Simulation summary

- V$_3$Sn in P4/mmm: OFR2 density of states within about 0.4 eV of the Fermi level 0.920 states/eV per atom
- NiAuAgIn2 in P3m1, neutral Ag interstitial, 30-atom cell: DFT-HSE06 density of states within about 0.4 eV of the Fermi level 0.386 states/eV per atom
- MoCuRu3Ni3 in Pmm2: vdW-DF2 density of states within about 0.4 eV of the Fermi level 1.176 states/eV per atom, energy of mixing from MoRu4Ni3 and MoCu4Ni3 in the Pmm2 structure -28.13 meV/atom
- LaRu in P6$_3$/mmc: r2SCAN+rVV10 (remark: doubtful) density of states within about 0.4 eV of the Fermi level 0.518 states/eV per atom
- La$_4$SnSb$_2$ in I$\bar{4}$2d, gallium substitutional on tin ($\mathrm{Ga_{Sn}}$), 1/4 substitution: r2SCAN+SOC density of states within about 0.4 eV of the Fermi level 0.850 states/eV per atom
- Ti$_2$VSi$_2$Ge in Cmmm, neutral vanadium on the germanium site, calculated in a cell of 36 atoms: r2SCAN+D3(BJ)-ATM+SOC density of states within about 0.4 eV of the Fermi level 0.681 states/eV per atom
- VCo2Si3 in R3m, Ni substituting for Co (next to 7 Si and 1 V), 1 in 8: DFT-r2SCAN density of states within about 0.4 eV of the Fermi level 0.360 states/eV per atom
- Nb$_3$Au$_2$ in I4/mmm, yttrium substitutional on gold ($\mathrm{Y_{Au}}$), 1/10 substitution: r2SCAN+SOC density of states within about 0.4 eV of the Fermi level 0.673 states/eV per atom
- CaPd$_{12}$ in P6/mmm, cadmium substitutional on palladium ($\mathrm{Cd_{Pd}}$) (15-fold site), dopant: Cd, 2.78%: DFT-HSE06 density of states within about 0.4 eV of the Fermi level 0.826 states/eV per atom
- Ba$_7$BiSb$_2$O$_2$ in I4/mmm, neutral barium vacancy ($\mathrm{V_{Ba}}$) (site 2 of 3), calculated in a cell of 24 atoms: GAM density of states within about 0.4 eV of the Fermi level 0.124 states/eV per atom
- NaCl-type CeN: WC density of states within about 0.4 eV of the Fermi level 1.876 states/eV per atom
- Sc$_2$RhGeSi in C2/m: r2SCAN+SOC density of states within about 0.4 eV of the Fermi level 0.527 states/eV per atom
- Sr$_3$Pt$_8$Zn in Cm, neutral platinum vacancy ($\mathrm{V_{Pt}}$) (site 2 of 4), calculated in a cell of 36 atoms: r2SCAN+SOC density of states within about 0.4 eV of the Fermi level 0.495 states/eV per atom
- CsCl-type CoFe, scandium substitutional on cobalt ($\mathrm{Sc_{Co}}$), dopant: Sc, 12.5%: vdW-DF2 density of states within about 0.4 eV of the Fermi level 0.940 states/eV per atom, spin polarisation near the Fermi level -63.34 %, net spin moment of the cell 31.89 μB, largest spin moment on one atom 2.612 μB
- IrRh6Zn in P4/mmm, neutral Rh vacancy (next to 8 Rh and 4 Zn), 32-atom cell: DFT-HSE06 density of states within about 0.4 eV of the Fermi level 0.682 states/eV per atom
- WPt$_6$Ni in P4/mmm: vdW-DF density of states within about 0.4 eV of the Fermi level 1.105 states/eV per atom, spin polarisation near the Fermi level -18.76 %, largest spin moment on one atom 0.510 μB
- Zr$_3$TiMo$_2$N$_6$ in P$\bar{1}$, neutral nitrogen vacancy ($\mathrm{V_{N}}$) (next to 1 Mo, 2 Ti and 3 Zr), calculated in a cell of 36 atoms: DFT-r2SCAN density of states within about 0.4 eV of the Fermi level 0.409 states/eV per atom
- KOsOCl4, rubidium at the potassium position in a sheet, 1 in 4: mBEEF density of states within about 0.4 eV of the Fermi level 0.489 states/eV per atom, spin polarisation near the Fermi level -38.30 %, largest spin moment on one atom 0.436 μB
- TiNiCu$_4$Al$_2$ in Pmmm, biaxially strained by +1% in the (010) plane (tetragonal {100}): MS-B86bl density of states within about 0.4 eV of the Fermi level 0.553 states/eV per atom
- WNbTe4 in P-3m1, trigonal, neutral Va_Te (site 4 of 4), 48-atom cell: r2SCAN+rVV10 (remark: doubtful: the cells may differ in a second way, such as a distortion that only some of them made, so their differences needn't come from the stated change) density of states within about 0.4 eV of the Fermi level 0.319 states/eV per atom
- V$_3$B$_2$ in P4/mbm, fluorine substitutional on boron ($\mathrm{F_{B}}$), 1/12 substitution: HSE12s density of states within about 0.4 eV of the Fermi level 0.272 states/eV per atom
- Co$_{16}$Ni$_2$P$_9$ in P1, distant pair: DFT-r2SCAN (remark: doubtful) density of states within about 0.4 eV of the Fermi level 0.540 states/eV per atom, spin polarisation near the Fermi level -45.80 %, net spin moment of the cell 8.384 μB, largest spin moment on one atom 1.389 μB, interaction energy of the pair (negative for attraction) 0.009 eV
- Co$_2$NiB in C2: HISS density of states within about 0.4 eV of the Fermi level 0.163 states/eV per atom, spin polarisation near the Fermi level 19.69 %, largest spin moment on one atom 2.117 μB
- Ti5Te8 in C2/m, neutral Ti interstitial, 26-atom cell: DFT-HSE06 density of states within about 0.4 eV of the Fermi level 0.593 states/eV per atom
- Pt$_2$PdAu$_9$ in P4/mmm: TM density of states within about 0.4 eV of the Fermi level 0.433 states/eV per atom
- NbCrN in P4/nmm: r2SCAN+SOC density of states within about 0.4 eV of the Fermi level 0.366 states/eV per atom
- FeMn2CoNi8 in P-31m: HSE12s (remark: doubtful: the cell isn't fully relaxed) density of states within about 0.4 eV of the Fermi level 0.323 states/eV per atom, spin polarisation near the Fermi level -25.14 %, largest spin moment on one atom 4.319 μB
- ZrNiGa in P$\bar{6}$2m: DFT-PBEsol density of states within about 0.4 eV of the Fermi level 0.500 states/eV per atom
- CuMn$_2$S$_4$ in Fd$\bar{3}$m, nitrogen substitutional on sulfur ($\mathrm{N_{S}}$), dopant: N, 6.25%: DFT-r2SCAN density of states within about 0.4 eV of the Fermi level 0.326 states/eV per atom, spin polarisation near the Fermi level 78.54 %, net spin moment of the cell 26.96 μB, largest spin moment on one atom 3.128 μB
- CaCoNiGe$_2$ in I$\bar{4}$m2, iridium substitutional on cobalt ($\mathrm{Ir_{Co}}$), 1/5 substitution: DFT-r2SCAN density of states within about 0.4 eV of the Fermi level 0.455 states/eV per atom, spin polarisation near the Fermi level 8.57 %, net spin moment of the cell 4.994 μB, largest spin moment on one atom 1.135 μB
- TaTi$_2$C$_2$Si in P$\bar{3}$m1, neutral silicon on the carbon site ($\mathrm{Si_{C}}$) (next to 3 Ta and 3 Ti), calculated in a cell of 48 atoms: DFT-r2SCAN density of states within about 0.4 eV of the Fermi level 0.266 states/eV per atom
- Zn$_2$Sn$_2$PBi$_3$ in C2: vdW-DF3-opt1 density of states within about 0.4 eV of the Fermi level 0.124 states/eV per atom